Crystal; Space group; observed; Functional; E_f [eV atom⁻¹]
WN (tungsten mononitride); Pnma, No. 62; WN (phase not stated): formation enthalpy = -24 kJ/mol, or -0.124 eV/atom; PBEsol; -0.40